First-principles data

Fe2CuAgO4 in #187 by SCAN+rVV10 (remark: doubtful: it includes the strain energy of another functional's geometry) => formation energy from the elements -1.22 eV per atom
Mn4ZnGaN2 in P-6m2 by OFR2 (remark: doubtful: it includes the strain energy of another functional's geometry) => formation energy from the elements -0.34 eV per atom
TlCdF3 in Pm-3m by DFT (PBEsol) (remark: doubtful: two programs disagree under PBEsol) => formation energy from the elements -1.97 eV per atom
AgNa2KO2 in #139 by MACE-MPA-0 (machine-learned potential) => formation energy from the elements -1.08 eV per atom
SnCdBeO4 in #112 by r2SCAN meta-GGA => formation energy from the elements -1.85 eV per atom
SrPdO3 in P63/mmc by r2SCAN meta-GGA => formation energy from the elements -1.57 eV per atom
BiInPd3Ni in #156 by r2SCAN meta-GGA => formation energy from the elements -0.19 eV per atom
AuNiP in P4/nmm by DFT-LDA => formation energy from the elements -0.10 eV per atom